Computed values

Task: estimate the DD-RSH-CAM result for interstitial silicon (Si_i) in ordered Ga0.875Al0.125As (space group F-43m, #216) (alloy with an ordered atomic arrangement) (remark: a further charge may be stable; a lower state may be missing; this method missed its lab check).
Answer: q_min (lowest stable charge state) 0.00 e